- perovskite KZnF3 (space group Pm-3m), +1% uniaxial strain along [001]: GW (G₀W₀@PBE) calculated bandgap energy 7.21 eV
- antifluorite lithium sulfide (space group Fm-3m): GW (G₀W₀@PBE) calculated bandgap energy 5.06 eV
- HfTiVN3 (hafnium titanium vanadium nitride) (space group P3m1): optB86b-vdW (remark: doubtful) calculated bandgap energy 0.00 eV
- ordered InP0.8Sb0.2 (space group R3m): vdW-DF-cx calculated bandgap energy 0.00 eV